Computed values

1. inverse Heusler Mn2CoAl in F-43m: BLYP (remark: doubtful) largest spin moment on one atom 2.341 μB
2. Sr8Ca(1 1 0) surface in I4/mmm, 17.6 Å film: HSE06 work function 2.6 eV
3. Y2Co2In in P4/mbm: PET-OMat-S (machine-learned potential) elastic constant C44 48.00 GPa, Poisson's ratio (Hill average) 0.295, longitudinal speed of sound in a polycrystal 4.285 km/s, transverse speed of sound in a polycrystal 2.312 km/s, elastic Debye temperature 283.1 K
4. Y4PdCu2Zn(11-20) surface in R-3m, 12.2 Å film: SevenNet-l3i5 (machine-learned potential) surface energy 0.7 J/m²
5. Ti4TaCo5(1 0 1) surface in P4/mmm, 11.4 Å film: PBEsol work function 4.0 eV
6. Ni2AgAl3 in P3m1, point defect Co_Ni (6-fold site), 1 in 8: SCAN (remark: doubtful: it includes the strain energy of another functional's geometry) substitution energy 0.5 eV
7. Ru3PtAl4 in Pmmm, point defect Ga_Al (next to 6 Al, 2 Pt and 6 Ru), 1 in 16: optB88-vdW density of states within about 0.4 eV of the Fermi level 0.517 states/eV per atom
8. Hf4FeSi(1 0 1) surface in P4/mcc, 8.2 Å film: r2SCAN mean distance to the nearest neighbour 2.580 Å, distance between the film's outermost nuclei 6.708 Å, shortest distance between two atoms 2.441 Å